| formula | symmetry | system | theory | result |
|---|---|---|---|---|
| PdInSn2 | P-3m1 | - | PBE | density of states within about 0.2 eV of the Fermi level 0.407 states/eV per atom; mean Fermi velocity 7.332 10⁵ m/s |
| PtNiAl3 | P3m1 | (11-20) surface, 8.2 Å film | LDA | density of states within about 0.2 eV of the Fermi level 0.339 states/eV per atom |